Calculated properties

Within r2SCAN, the (010) surface of CsBC2F8 (P21/m) (11.3 Å film) is found to have a surface energy of 0.1 J m-2.
Within PET-OMAD-S (machine-learned potential), the (100) surface of LaSc2Ga2 (I4/mmm) (6.6 Å film) is found to have a surface energy of 1.0 J m-2.
the Sc₆SeS₅(010) surface (C2/m) (thickness t = 16.5 Å) was studied in SevenNet-l3i5 (machine-learned potential), where its surface energy equals 1.0 J m-2.
Within PBEsol, the ordered PdGe₀.₅Si₀.₅(110) surface (P4mm) (thickness t = 14.5 Å) is found to have a surface energy of 0.9 J m-2.
the Hg₂ZnS₃(100) surface (Cmc2₁) (thickness t = 6.0 Å) was studied in Stillinger-Weber (force field), where its surface energy equals 0.7 J m-2.
The (001) surface of rock-salt InSe (Fm-3m) (14.5 Å film) was studied in PBEsol, where its surface energy equals 0.3 J m-2.
the SrMgGe₃(001) surface (Cmcm) (thickness t = 6.1 Å) was studied in PET-MAD-S 1.6 (machine-learned potential), where its surface energy equals 0.8 J m-2.
Within PBEsol, the ordered Ta₂Ge₀.₅Si₀.₅(101) surface (P4/mcc) (thickness t = 5.9 Å) is found to have a surface energy of 2.6 J m-2.
the Mn₄CuS₈(001) surface (F4̄3m) (thickness t = 13.8 Å) was studied in WC (remark: not the ground state; doubtful: it includes the strain energy of another functional's geometry), where its surface energy equals 0.5 J m-2.
the Sr₃Au₂Sn(110) surface (P4/mmm) (thickness t = 5.4 Å) was studied in HSE06 (remark: doubtful: it includes the strain energy of another functional's geometry), where its surface energy equals 0.5 J m-2.
the V₃Fe₂(110) surface (P4/mmm) (thickness t = 8.1 Å) was studied in r2SCAN (remark: doubtful: it includes the strain energy of another functional's geometry), where its surface energy equals 2.6 J m-2.
Within PET-OMat-S (machine-learned potential), the CoPt₂Cu(100) surface (I4/mmm) (thickness t = 7.6 Å) is found to have a surface energy of 1.9 J m-2.